Computed values

bare C54-TiSi2(001), surface Ti atom (bonded to 8 Si, and to O of the adsorbate; level with the adsorbate-free surface's top heavy atom; one of 2 alike) beside intact adsorbed acetic acid, coverage 0.64 per nm² by PBEsol ΔSCF on r2SCAN+rVV10 geometries (remark: its lab check passed, but had no case like this; the thin slab distorts; the surface is metastable, as it has a lower form) => ΔBE(Ti 2p3/2) vs. the substrate peak 0.51 eV
dissociation of adsorbed CH2CCHC into adsorbed CHCCHC and H on Ru(10-11) by rev-vdW-DF2 (remark: this method missed its lab check) => barrier height from the adsorbed reactant to the transition state 0.31 eV
amorphous In-Ga-Zn oxide (In:Ga:Zn = 5:1:3), O atom (bonded to 4 In at 2.11 to 2.27 Å), defect-free, quenched sample 2 by r2SCAN with semicore states (remark: such values missed their lab check; a learned potential made the glass) => ¹⁷O quadrupolar coupling constant C_Q 0.85 MHz
NbZn16 (Cmcm) by r2SCAN+rVV10//rev-vdW-DF2 (remark: not checked against measurements) => ΔE_f -0.06 eV atom⁻¹
amorphous InGaZnO4 quenched at 3 K/ps, O atom (bonded to 2 Ga and 1 Zn; 2.49 Å from the defect) at interstitial H (charge -1; as a hydroxyl; nearest metals Ga at 2.4 Å, Zn at 2.5 Å, Zn at 2.9 Å, Zn at 2.9 Å and Ga at 3.1 Å) by DFT (r2SCAN) (remark: such values missed their lab check; a learned potential made the glass; metals trap two of the electrons, and in HSE06 such forms are almost never as stable as charge +1) => ¹⁷O quadrupolar coupling constant C_Q 4.38 MHz, quadrupolar asymmetry parameter η_Q 0.40
gaseous ZnCl(OCH2CF3), name: chloro(2,2,2-trifluoroethoxo)zinc by binary-encounter-Bethe (BEB) theory on Hartree-Fock orbitals with an ωB97M-V threshold (remark: not checked against measurements) => Maxwellian electron-impact ionization rate coefficient at T_e = 2 eV 1.3e-16 m³/s, Maxwellian electron-impact ionization rate coefficient at T_e = 3 eV 1.3e-15 m³/s, Maxwellian electron-impact ionization rate coefficient at T_e = 5 eV 1.1e-14 m³/s, Maxwellian electron-impact ionization rate coefficient at T_e = 10 eV 6.6e-14 m³/s
the gas-phase dissociative electron attachment e⁻ + RhCp(SMe2) → RhCp⁻ + Me2S by B2GP-PLYP-D3(BJ)//ωB97X-D3(BJ) (remark: not checked against measurements; a ground state's spin is unsure) => thermodynamic threshold energy at 0 K 0.82 eV
amorphous In-Ga-Zn oxide (In:Ga:Zn = 5:1:6), Zn atom (bonded to 5 O; 3.85 Å from the defect) at an O vacancy (charge +2; the missing O was bonded to 2 In and 1 Ga; nearest metals In at 2.2 Å, Ga at 2.5 Å, Zn at 3.2 Å, Zn at 3.3 Å and In at 3.3 Å) by HSE06 on r2SCAN geometries (remark: such values missed their lab check; a learned potential made the glass; includes a lasting rearrangement of the glass) => ⁶⁷Zn quadrupole coupling constant (C_Q) 16.4 MHz
amorphous Ta2O5 with 4.7 OH per nm², reaction O-H* + HfI4 → O-HfI3* + HI, 1.27 nm² cell, gas at 10 Pa by transition-state theory on r2SCAN+rVV10 (remark: not checked against measurements; one patch of a glass that a learned potential made; the slab has a lower form) => E_a,des of the gaseous product at 250 °C (Arrhenius) 0.49 eV, log10 A (s⁻¹) for desorption of the gaseous product at 250 °C 15.1, log10 k_des (k_des in s⁻¹) for the gaseous product at 250 °C 10.4
copper (Fm-3m, no. 225), Ar–vacancy complex by RPBE on rescaled r2SCAN geometries (remark: not checked against measurements; the small cell strains the interstitial, raising its energy) => log10 of the vacancy concentration per host atom required to trap 50% of the Ar at 100 °C -47.7, log10 of the vacancy concentration per host atom required to trap 50% of the Ar at 400 °C -26.0, log10 of the vacancy concentration per host atom required to trap 50% of the Ar at 800 °C -15.9
Ni2In3 (P-3m1, no. 164) by r2SCAN + Boltzmann transport (remark: this method missed its lab check) => ρ_a(673 K), phonon-limited 14.9 μΩ cm, phonon-limited electrical resistivity along c at 673 K 21.9 μΩ cm, orientationally averaged phonon-limited resistivity at 673 K 16.7 μΩ cm
rearranged, initially bare β-Si3N4(0001) with 1.3 N/nm² each replaced by 3 Cl, periodic surface cell, 1.50 nm² in area by r2SCAN+rVV10 (remark: a rebuilt layer, which a real surface needn't reach) => mean QTAIM (Bader) atomic charge of added Cl bonded to 1 Si -0.78 e, ⟨d(Cl–Si)⟩ for added Cl bonded to 1 Si 2.029 Å
wurtzite Al0.67Sc0.33N doped with 16.7% Ga on the cation sites, (0001) film, +2% epitaxial strain, one Al24Sc16Ga8N48 SQS supercell, single-domain state by DFT (r2SCAN) (remark: the same calculation in r2SCAN+rVV10 missed its lab check) => effective piezoelectric coefficient d33,f of a clamped film along the film normal 16.70 pm/V
silicon (100)-(2×1) with a single hydrogen on each dimer atom, etch step (*Si)2(*SiH)SiH + HF(g) → (*Si)2SiHF + *SiH2 (HF breaking the Si-Si dimer bond), periodic surface cell, 1.18 nm² in area by transition-state theory on HSE06-D3(BJ)//r2SCAN+rVV10 (remark: r2SCAN+rVV10 missed its lab check on barriers) => log10 of the reaction rate per free site (s⁻¹) from the gas at 1 Torr and 25 °C -20.1, log10 of the reaction rate per free site (s⁻¹) from the gas at 1 Torr and 250 °C -10.0, log10 of the reaction rate per free site (s⁻¹) from the gas at 1 Torr and 600 °C -4.5, log10 of the kinetic constant in s⁻¹ for the adsorbed molecule passing over the barrier at 25 °C -13.7, log10 of the kinetic constant in s⁻¹ for the adsorbed molecule passing over the barrier at 250 °C -2.6
the gas-phase reaction Ga(triaz) → Ga + triaz, triaz: 1,3-diisopropyltriazenido by a collision-limit estimate on ωB97M-V//PBE0-D3(BJ) (remark: not checked against measurements; unsure, as CCSD(T) disagrees) => upper bound on log10(k∞/s⁻¹) at 200 °C -19.9, upper bound on log10(k∞/s⁻¹) at 300 °C -13.4, upper bound on log10(k∞/s⁻¹) at 400 °C -8.9
O⁻ production by DEA to gas-phase PO(OH) with P(OH) as the neutral fragment by r2SCAN-D4//ωB97X-D3(BJ) (remark: not checked against measurements) => thermodynamic threshold energy at 0 K 5.48 eV
baddeleyite-type hafnium oxide, Hf(i) center, lowest-energy configuration for each charge state by DFT (r2SCAN) (remark: the supercell may bias an open shell's anisotropy; not checked against measurements) => minimum principal component of the elastic dipole tensor, charge state +3, Fermi level at the valence band maximum (positive for expansion) 14.1 eV, elastic dipole tensor, middle principal component, q = +3, E_F at VBM, positive if the defect expands the lattice 26.1 eV, P_1 in the +3 charge state for E_F = E_v (elastic dipole principal values ordered P_1 ≥ P_2 ≥ P_3, positive for dilatation of the crystal) 29.4 eV
wurtzite Ga0.75Sc0.25N doped with 16.7% Gd on the cation sites, no applied stress, one SQS realization with cell contents Ga28Sc12Gd8N48, uniformly poled (one domain) by DFT (PBEsol) (remark: the same calculation in r2SCAN+rVV10 missed its lab check) => piezoelectric charge coefficient (d33) 23.1 pm/V, piezoelectric charge coefficient (d31) -9.1 pm/V, piezoelectric charge coefficient (d15) -4.4 pm/V, clamped-film piezoelectric coefficient d33,f along c 11.65 pm/V
OH-terminated amorphous SiO2 (4.1 OH nm⁻²), reaction O-H* + HfCl4 → O-HfCl3* + HCl at a full inhibitor layer of (dimethylamino)trimethylsilane (bound by SiMe3(NMe2) + H* → SiC3H9* + C2H7N; 2.8 per nm²), less one molecule per cell,, 1.45 nm² supercell, gas pressure 10 Pa by transition-state theory on rev-vdW-DF2//r2SCAN+rVV10 (remark: not checked against measurements; one patch of a glass that a learned potential made; the slab has a lower form; with estimated vibrations) => log10 of the net turnover frequency in s⁻¹ at 150 °C, neglecting competing reactions 1.0, log10 of the net turnover frequency in s⁻¹ at 250 °C, neglecting competing reactions 0.7, log10 of the net turnover frequency in s⁻¹ at 350 °C, neglecting competing reactions 0.6
the gas-phase reaction Zn(vinyl)2 → Zn(vinyl) + vinyl by a collision-limit estimate on ωB97M-V//PBE0-D3(BJ) (remark: not checked against measurements) => upper bound on log10(k∞/s⁻¹) at 200 °C -18.9, upper bound on log10(k∞/s⁻¹) at 300 °C -12.3, upper bound on log10(k∞/s⁻¹) at 400 °C -7.7
adlayer of iPr-amd on Ni(111), 1.32 nm² cell, iPr-amd: N,N'-diisopropylacetamidinate by optB88-vdW//rev-vdW-DF2 (remark: not checked against measurements) => coverage-dependent average formation energy per adsorbate, θ = 0.8 nm⁻², relative to CH4, NH3 and H2 in the gas phase 5.18 eV, coverage-dependent average formation energy per adsorbate, θ = 1.5 nm⁻², relative to CH4, NH3 and H2 in the gas phase 5.16 eV, coverage-dependent average formation energy per adsorbate, θ = 2.3 nm⁻², relative to CH4, NH3 and H2 in the gas phase 5.99 eV
one Fe atom on free-standing graphene with a 555-777 divacancy, at its final position after adsorption by r2SCAN+rVV10 (remark: the spin state depends on the k-mesh) => Hirshfeld moment on Fe 3.08 Bohr magnetons, net spin moment 3.99 Bohr magnetons
Ca and Ti co-doped wurtzite AlN (16.7% and 16.7% of cation sites, respectively), zero external stress, random alloy modelled by one Al32Ca8Ti8N48 SQS by DFT (LDA) (remark: the same calculation in r2SCAN+rVV10 missed its lab check) => thickness-mode electromechanical coupling coefficient kt² 10.2 %
an O vacancy in amorphous In-Ga-Zn oxide (In:Ga:Zn = 1:3:6), Fermi level at the conduction band minimum, against ½O2 by DD-PBE0 (remark: a learned potential made the glass; not checked against measurements) => formation energy standard deviation among defect sites, charge +2 0.70 eV
amorphous indium gallium zinc oxide (In:Ga:Zn = 1:4:1 in atomic ratio) with interstitial oxygen, site hosting a peroxo group at defect charge 0, one O having Ga neighbors at 1.92 and 1.95 Å, its partner Ga at 2.03 Å and Zn at 2.06 Å by hybrid DFT (HSE06) (remark: a learned potential made the glass; not checked against measurements, and a related check on crystals missed; one site in one model) => (0/−2) defect level above the top of the valence band 2.05 eV
tetragonal (P42/nmc) ZrO2 doped with 6.25 at.% Ti (cation basis), -2% biaxial strain relative to the polar phase's (001) plane, lowest-energy orientation for this phase, one Zr30Ti2O64 SQS cell by r2SCAN+rVV10 (remark: not checked against measurements) => ⟨ε_∞⟩ 5.14
gas-phase proton-transfer reaction RhCl(CO)2 + N2H4 → Rh(NH2NH)(CO)2 + HCl by r2SCAN-D4//ωB97X-D3(BJ) (remark: the same calculation in ωB97M-V missed its lab check on transition metals' reaction enthalpies) => heat of reaction ΔH at 298 K -20.1 kJ mol⁻¹
gas-phase reaction GeHBr3 → GeBr3 + H by PBE0-D3(BJ) => reactant Ge-H distance to the leaving group 1.520 Å, total Mayer-Wiberg bond order to the leaving ligand 0.87, k_rel (relaxed force constant) of the bond undergoing dissociation 279 N/m, atoms-in-molecules (AIM) charge on the leaving ligand in the reactant -0.26 e, electronic dissociation energy with fragments kept at their geometries in the reactant 314 kJ mol⁻¹
hydroxylated monoclinic ZrO2(-111), with 4.5 bridging OH per nm², reaction O-H* + HfCl4 → O-HfCl3* + HCl (first ligand exchange), 1.33 nm² cell by r2SCAN+rVV10 (remark: this method missed its lab check on barriers) => apparent barrier referenced to separated reactants -2.29 eV, barrier for the back reaction out of an intermediate 1.01 eV, overall kinetic barrier for reaction and desorption (largest cumulative climb between any state and a later one) 1.33 eV
HfWSi (Pnma, no. 62), r²SCAN geometry, b < a < c setting by DFT (r2SCAN) => specific Sharvin conductance, (111) plane 0.330 ×10¹⁵ S/m²
an isolated pair of neutral Fe and Mo atoms, lowest electronic state found, head-on collision, by centre-of-mass energy by scalar-relativistic MP2 (remark: not checked against measurements; less sure, as one determinant describes the pair poorly; far from CCSD(T), as second order isn't enough) => closest-approach distance at 3 eV 1.374 Å, closest-approach distance at 10 eV 1.304 Å, closest-approach distance at 30 eV 1.183 Å
N2H4 on the hydroxylated (0001) surface of hexagonal La2O3 carrying 10.0 OH groups per nm², molecular adsorbate, areal density 0.83 nm⁻² by HSE06-D3//r2SCAN+rVV10 (remark: not checked against measurements; distant slab atoms move, so it may depend on the cell's size; one of several forms of this termination; the surface is metastable, as it has a lower form; a bond of the surface opens) => adsorption energy E_ads (negative = exothermic) -1.04 eV